NaLiPdS₂ in Imm2
functional: evGW0
theoretical band-gap energy: 2.26 eV

BaHgO₂ in P6₃22
functional: r2SCAN with independent particles and HSE06's gap
ε_∞ (IPA): 3.98
Abbe number: 24.9
variation of the optical absorption onset with polarisation: 0.35 eV
absorption coefficient at 589 nm: 0.00 per μm